Simulation summary

| Formula | Symmetry | Theory | Mobility of electrons at 600 K by AMSET [cm²/(V s)] | Peak power factor with electrons at 600 K by AMSET [μW/(cm K²)] | Seebeck coefficient with 10¹⁹ electrons per cm³ at 600 K by AMSET [μV/K] | Peak figure of merit with electrons at 600 K for an assumed lattice | Mobility of electrons at 600 K by AMSET along the second-best axis [cm²/(V s)] | Rate at which polar phonons scatter electrons in the pure crystal at 600 K [per ps] |
|---|---|---|---|---|---|---|---|---|
| Ag₂Ga₂TeSe₃ | No. 5 | AMSET without the carriers' screening of phonons (r²SCAN's bands fitted to HSE06's, with spin-orbit coupling) | 257 | 5.9 | -143 | 0.28 | 254 | 46.9 |